| formula | space group | system | theory | remark | average volume per atom [Å³/atom] |
|---|---|---|---|---|---|
| SnGa$_2$ZnO$_6$ | R3 | uniaxial [11$\bar{2}$0] strain of +1% | PET-MAD-S 1.6 (machine-learned potential) | - | 10 |
| ordered Cs$_{0.5}$K$_{0.5}$TiO$_6$I | C2 | biaxially strained by +2.4% in the (001) plane | PET-MAD-S 1.6+D3(BJ) (machine-learned potential) | - | 17 |
| K3SbO4 | P-43n | -4.5% biaxial strain in the (001) plane | DFT-PBEsol | - | 19 |
| HfZrCr6N8 | Fmmm | - | DFT-PBEsol | not the ground state | 9 |